Computed values

crystal	symmetry	method	remark	ΔE_ads(OOH) at the RPBE level [eV]
Pd5Se2	C2/c	RPBE	+4.18 eV on another face	4.536